With PBEsol, with the gap widened to HSE06's, we obtain for YAg3Te3 [P-31m] (carriers: electrons) a high-frequency dielectric constant with the band gap corrected to the HSE06 value of 9.9 and a static dielectric constant ε0 with a scissor correction to the HSE06 gap of 19.4. Calculations on AgGa3 [Pm-3m] with DFT-r2SCAN yield a root-mean-square Fermi speed ⟨v_F²⟩^(1/2) of 14.07 10⁵ m/s, an a-axis plasma frequency of 10.49 eV, an ωp,b of 10.49 eV and a ħω_p,c of 10.49 eV. With DFT-r2SCAN, we obtain for the (101) surface plane of linzhiite (FeSi2) a surface energy per unit area of 1.67 J/m2. With r2SCAN+rVV10, we obtain for PbHg2Te4 [I-4] a bulk modulus B0 of 29 GPa. Calculations on ZrPtGe [Pnma] with DFT-r2SCAN yield a magnetic moment per atom of 0.00 μB/atom. Calculations on ZnGa6SiAs8 [F-43m] (wavelength: 850, thickness: 600, diameter: 5, bias: 1.2, gap: HSE06, bands: hse06) with AMSET (on HSE06's bands) yield an electron mobility (μe) in the PD of 3250.8 cm² V⁻¹ s⁻¹ and a mobility μp of holes in the photodiode material of 327.4 cm² V⁻¹ s⁻¹. Calculations on L10 CoNi [P4/mmm] with DFT-r2SCAN yield a bulk modulus B0 of 224 GPa. With r2SCAN+rVV10, we obtain for the GeMo2O6 (110) surface [P4_2/mnm] a surface energy per unit area of 1.60 J/m2.